Simulation summary

Within r²SCAN+rVV10 with HSE06 band edges, BiITe/WSSe bilayer (remark: this method failed a lab check: barrier for holes) is found to have a valence band offset (WSSe relative to BiITe) of 0.553 eV. HfSe$_{2}$/Mo$_{0.75}$W$_{0.25}$S$_{2}$ bilayer was studied in r²SCAN+rVV10 with HSE06 band edges (remark: this method failed a lab check: barrier for holes), where its valence band offset (Mo$_{0.75}$W$_{0.25}$S$_{2}$ relative to HfSe$_{2}$) equals -0.267 eV. SnS$_{2}$/InSe bilayer was studied in r²SCAN+rVV10 with HSE06 band edges (remark: this method failed a lab check: barrier for holes), where its valence band offset (InSe relative to SnS$_{2}$) equals 0.906 eV. PtSTe/MoTe$_{2}$ bilayer was studied in r²SCAN+rVV10 with HSE06 band edges (remark: this method failed a lab check: barrier for holes), where its valence band offset (MoTe$_{2}$ relative to PtSTe) equals -0.0892 eV. HfS$_{2}$/ZrNI bilayer was studied in r²SCAN+rVV10 with HSE06 band edges (remark: this method failed a lab check: barrier for holes), where its valence band offset (ZrNI relative to HfS$_{2}$) equals 1.50 eV. Within r²SCAN+rVV10 with HSE06 band edges, SnSe2 on PbI2 (remark: this method failed a lab check: barrier for holes) is found to have a valence band offset (PbI$_{2}$ relative to SnSe$_{2}$) of -0.323 eV. ZnPS$_{3}$/MoSeTe bilayer was studied in r²SCAN+rVV10 with HSE06 band edges (remark: this method failed a lab check: barrier for holes), where its valence band offset (MoSeTe relative to ZnPS$_{3}$) equals 1.82 eV. Mo$_{0.5}$W$_{0.5}$S$_{2}$/WSSe bilayer was studied in r²SCAN+rVV10 with HSE06 band edges (remark: this method failed a lab check: barrier for holes), where its valence band offset (WSSe relative to Mo$_{0.5}$W$_{0.5}$S$_{2}$) equals 0.796 eV. Within r²SCAN+rVV10 with HSE06 band edges, PdSe$_{2}$/MoTeS bilayer (remark: this method failed a lab check: barrier for holes) is found to have a valence band offset (MoTeS relative to PdSe$_{2}$) of -0.200 eV. WTe$_{2}$/Mo$_{0.75}$W$_{0.25}$Te$_{2}$ bilayer was studied in r²SCAN+rVV10 with HSE06 band edges (remark: this method failed a lab check: barrier for holes), where its valence band offset (Mo$_{0.75}$W$_{0.25}$Te$_{2}$ relative to WTe$_{2}$) equals -0.255 eV. SnS$_{2}$/PtO$_{2}$ bilayer was studied in r²SCAN+rVV10 with HSE06 band edges (remark: this method failed a lab check: barrier for holes), where its valence band offset (PtO$_{2}$ relative to SnS$_{2}$) equals -0.809 eV. Mg(OH)$_{2}$/MoSSe bilayer was studied in r²SCAN+rVV10 with HSE06 band edges (remark: this method failed a lab check: barrier for holes), where its valence band offset (MoSSe relative to Mg(OH)$_{2}$) equals 0.120 eV.